DFT results

| crystal | space group | theory | remark | result | experiment |
|---|---|---|---|---|---|
| Ir$_{4}$Zn$_{2}$GaAl | P4/mmm, #123 | GGA-PBEsol | - | mass per unit volume 15.41 g/cc; energy relative to competing phases 6 meV/atom; Fermi-level density of states 0.22 per eV per atom | - |
| Ga$_{0.4375}$In$_{0.5625}$As/In$_{0.5}$Al$_{0.1875}$Ga$_{0.3125}$As heterojunction on InP(001) | - | HSE06+SOC | - | conduction-band offset (In0.5Al0.1875Ga0.3125As minus Ga0.4375In0.5625As) 0.219 eV; valence-band offset (Ga0.4375In0.5625As minus In0.5Al0.1875Ga0.3125As) 0.110 eV; calculated E$_{g}$(Ga0.4375In0.5625As) 0.601 eV; calculated E$_{g}$(In$_{0.5}$Al$_{0.1875}$Ga$_{0.3125}$As) 0.931 eV | - |
| AlN/GaN heterojunction on AlN(0001) | - | HSE06+SOC | this method failed a lab check: barrier for holes | valence-band offset (AlN minus GaN) -0.896 eV | the interface of AlN with GaN (hexagonal): valence band offset 0.6 eV (GaN's edge is the higher, film, GaN grown on AlN, photoemission) |
| SnS2 on GeS | - | r2SCAN+rVV10 | - | interlayer binding energy 15.4 meV Å⁻²; d$_{int}$ 3.29 Å; interfacial dipole step ΔV 0.0714 eV | - |
| ZnBe$_{3}$O$_{4}$ | Pmn2$_{1}$, #31 | r²SCAN | - | calculated band-gap energy 5.15 eV | - |
| P-31m Ta$_{2}$N(10-10)/Fm-3m CdF$_{2}$(110) | - | r2SCAN+rVV10 with HSE06 band edges | this method failed a lab check: a barrier's change between two metals on one substrate | Schottky barrier height for electrons 0.0671 eV; Schottky barrier height for holes 5.16 eV | - |
| In0.5625Ga0.4375As/Al0.625Ga0.375As0.125Sb0.875 on InP(110) | - | HSE06+SOC | - | conduction-band offset (Al$_{0.625}$Ga$_{0.375}$As$_{0.125}$Sb$_{0.875}$ minus In$_{0.5625}$Ga$_{0.4375}$As) 0.734 eV; valence-band offset (In$_{0.5625}$Ga$_{0.4375}$As minus Al$_{0.625}$Ga$_{0.375}$As$_{0.125}$Sb$_{0.875}$) -0.519 eV; calculated E$_{g}$(In$_{0.5625}$Ga$_{0.4375}$As) 0.608 eV; calculated E$_{g}$(Al$_{0.625}$Ga$_{0.375}$As$_{0.125}$Sb$_{0.875}$) 0.823 eV | - |
| ZnTe/ZnTe$_{0.4375}$S$_{0.5625}$ heterojunction on InP(001) | - | HSE06+SOC | - | conduction-band offset (ZnTe0.4375S0.5625 minus ZnTe) -0.527 eV; valence-band offset (ZnTe minus ZnTe0.4375S0.5625) 0.555 eV; calculated E$_{g}$(ZnTe) 2.02 eV; calculated E$_{g}$(ZnTe0.4375S0.5625) 2.05 eV | - |